First-principles data

When NbW (Cmmm, #65) is calculated with r2SCAN, the net moment is 0.00 μB per atom.
We ran HSE06 on CdGa2SiN4 (I-42m) and found that its net moment is 0.00 μB per atom.
When Cs2Pt (cesium platinide) (P6_3/mmc, #194) is calculated with r2SCAN+rVV10, the net moment is 0.00 μB per atom.
When Ti2W (P-3m1, #164) is calculated with r2SCAN, the net moment is 0.00 μB per atom.
When NiP4 (P2_1/c, #14) is calculated with r2SCAN, the net moment is 0.00 μB per atom.
We ran r2SCAN on Ti2CN (P4/mmm, #123) and found that its net moment is 0.00 μB per atom.
When Fe3Ni2B4 (Immm) is calculated with r2SCAN, the net moment is 0.00 μB per atom.
We ran r2SCAN+U on MnCl3 (manganese(III) chloride) (Cc, #9) and found that its net moment is 1.00 μB per atom.
We ran PBE on YbZnGaH (P4/nmm, #129) and found that its net moment is 0.00 μB per atom.
When rock salt palladium hydride is calculated with PBEsol, the net moment is 0.00 μB per atom.
We ran PBEsol on monoclinic neodymium dititanate (P2_1, #4) (remark: 4f moments left out) and found that its net moment is 0.00 μB per atom.
When HfZr2 (P6/mmm, #191) is calculated with PBEsol, the net moment is 0.00 μB per atom.
We ran HSE06 on CsY(CO3)2 (R-3m) and found that its net moment is 0.00 μB per atom.
We ran rev-vdW-DF2 on Cs2AuCl4 (P-1) and found that its net moment is 0.00 μB per atom.
We ran r2SCAN+D4 on AgHgAlSe3 (C222_1, #20) and found that its net moment is 0.00 μB per atom.
When ThBi3 (Pm-3m, #221) is calculated with r2SCAN+rVV10, the net moment is 0.00 μB per atom.
When CaZr(BO3)2 (calcium zirconium borate) (R-3, #148) is calculated with r2SCAN, the net moment is 0.00 μB per atom.
We ran r2SCAN on orthorhombic antimony sulfide and found that its net moment is 0.00 μB per atom.
We ran r2SCAN on YSc2SbTe2 (P6_3/mmc, #194) and found that its net moment is 0.00 μB per atom.
We ran r2SCAN on Mg2Rh3Al2 (P4/mmm, #123) and found that its net moment is 0.00 μB per atom.
When In3AsSe3 (P3m1, #156) is calculated with HSE06+D3, the net moment is 0.00 μB per atom.
We ran r2SCAN on Nb3GeC (Cmcm) and found that its net moment is 0.00 μB per atom.
We ran r2SCAN on NaHg (P4/mmm, #123) and found that its net moment is 0.00 μB per atom.
We ran r2SCAN+rVV10 on Sr2CaICl5 (Pca2_1, #29) and found that its net moment is 0.00 μB per atom.